Calculated properties

r²SCAN gives Sr<sub>2</sub>IrZn<sub>3</sub> (space group Fmmm) a spectral width of the hyperbolic regime of 0.00 eV and an interband ε<sub>2</sub> averaged over 800–2500 nm of 27.
r²SCAN+rVV10 predicts that KSr<sub>2</sub>PuBr<sub>8</sub> (space group P2/m) has an energy above the convex hull of 74 meV/atom, a cohesion energy of 3.83 eV/atom, a volumetric mass density of 4.11 g/cm³ and a formation energy per atom including spin-orbit coupling of -2.120 eV/atom.